Compound	Space group	Case	Functional	Remark	Result	measured
orthorhombic Zr₂TiSnN₄Cl₄	#42	-	HSEsol	-	calculated largest energy gap near the Fermi level 2.296 eV; calculated electronic gap between occupied and empty levels 2.296 eV	-
Heusler-type Mn₃Si	-	neutral Si-on-Mn antisite defect (Si_Mn) (next to 8 Mn), 32-atom simulation cell, Mn-rich chemical potentials	DFT (PBE)	doubtful	E_form 1.29 eV	-
MnP	Pnma	-	SevenNet-l3i5 (machine-learned potential)	-	ΔEf -0.66 eV per atom	formation enthalpy -113 kJ/mol
NaSi2N3	Cm	neutral N vacancy (5-fold site), 36-atom cell, from the pure elements	DFT (r2SCAN)	doubtful	E_form 5.29 eV	-
(1 0 0)-oriented tetragonal Cs₅ClBr₄ surface	#87	film thickness 22.6 Å	DFT (PBEsol)	-	surface energy 0.13 J/m²	-
monoclinic InAl₄Sb₅	#8	S on the Sb site (S_Sb) (site 5 of 5), 1 out of 15	hybrid DFT (HSE06)	doubtful	net spin magnetisation per cell 0.500 μB; maximum local spin moment 0.085 μB	-
AlCl3	-	neutral Al-on-Cl antisite in a sheet, 32-atom cell	HSE06@PBE	doubtful	calculated largest energy gap near the Fermi level 2.576 eV	-
TiCuAl2	P4/mmm	(110) surface, 4.0 Å film	rev-vdW-DF2	-	DOS near EF (about ±0.2 eV) 0.909 states/eV per atom	-
orthorhombic KAlTi₂O₆	#38	-	hybrid DFT (HSE06)	-	calculated direct band gap 4.801 eV	-
orthorhombic Ge₂PBr	#31	two-dimensional structure, 2 ML	HSE06@PBE	-	calculated bandgap 1.63 eV	-
(1 1 0)-oriented cubic KIn₃ surface	#225	film thickness 5.4 Å	DFT (PBEsol)	-	work function φ 2.71 eV	-
GaAlIn2O6	R3	-	DFT (PBEsol)	-	ΔEf -2.07 eV per atom	-